TaW<sub>7</sub> (C2/m) by DFT-PBEsol => calculated bandgap 0.00 eV